When Hf2CoSn (P21/m) is calculated with PET-OMat-S (machine-learned potential), the energy of formation is -0.4 eV/atom.